Calculated properties

Task: estimate the r2SCAN + SOC result for electrons in Sr2CdTeO6 (P21/c).
Answer: Seebeck coefficient at 300 K (doping 1e+18 per cm³) -380 μV/K, Seebeck coefficient at 300 K (doping 1e+19 per cm³) -192 μV/K and Seebeck coefficient at 300 K (doping 1e+20 per cm³) -58 μV/K